First-principles data

[r²SCAN] Cs2ZnS2 [Ibam]: net magnetic moment μ = 0.00 μB/atom
[r²SCAN] Ba3MgS4 [I-43m]: net magnetic moment μ = 0.00 μB/atom
[r²SCAN] ScMn6Ge6 [Immm]: net magnetic moment μ = 0.99 μB/atom
[r²SCAN] NaBaFe2O6 [P1] (remark: the magnetic order is undecided): net magnetic moment μ = 0.07 μB/atom
[r²SCAN] BaAuIn2 [Cmcm]: net magnetic moment μ = 0.00 μB/atom
[HSE06] Nd2Ta2O7Cl2 [C2/m] (remark: 4f moments left out): net magnetic moment μ = 0.00 μB/atom
[r²SCAN+rVV10] FePO4 [Cmcm]: net magnetic moment μ = 0.00 μB/atom
[r²SCAN] BeAl2O4 [P-3m1]: net magnetic moment μ = 0.00 μB/atom
[PBE] Cs2CuAlBr6 [C2]: net magnetic moment μ = 0.00 μB/atom
[PBE] Heusler Ru2TaGa: net magnetic moment μ = 0.00 μB/atom
[PBEsol] Er11Au3 [P21/m] (remark: 4f moments left out): net magnetic moment μ = 0.00 μB/atom
[r²SCAN+rVV10] YAuSe2 [Pnnm]: net magnetic moment μ = 0.00 μB/atom